Compound; Space group; Method; Crystal density [g/cm3]; ΔE vs. competing phases [meV per atom]; Cohesion energy [eV atom⁻¹]; Density of states at the Fermi level [per eV per atom]
Ga3Se4; P-43m, no. 215; r2SCAN+rVV10; 4.93; 141; 3.39; 0.36